Simulation summary

Task: estimate the r2SCAN+rVV10 result for Cs adatom on a free-standing 1H-WS₂ monolayer with a nearest-neighbour S divacancy in the top layer (adsorption minimum, atom coming from beneath the sheet) (remark: this method missed its lab check).
Answer: height above the sheet's mid-plane -4.42 Å

Q: What does r2SCAN+rVV10 give for one Hf atom on free-standing monolayer 1H-MoTe2 with one Te vacancy in the upper face (where it lands from below) (remark: this method missed its lab check)?
A: The height above the sheet's mid-plane is -1.43 Å.